Calculations on monoclinic BeHg2ZnSeTe3 (space group Pm) with DFT (PBEsol) yield a compression modulus of 49 GPa.

Calculations on a (11-20)-oriented surface of trigonal YGaGe (yttrium gallium germanide) (space group P3m1) (4.1 Å film) with r2SCAN+D3(BJ)-ATM (remark: doubtful: the cells may differ in a second way, such as a distortion that only some of them made, so their differences needn't come from the stated change) yield an E_surf of 1.17 J/m^2.

With SevenNet-l3i5 (machine-learned potential), we obtain for orthorhombic Pd4Hg3 intermetallic (space group Immm) a Debye temperature ΘD from the average sound velocity of 177.6 K.

Calculations on monoclinic ordered Cd0.125Hg0.125Zn0.75Se (space group Cm) with DFT (r2SCAN) yield a mean bond length at the Se site for 4-fold coordination of 2.511 Å.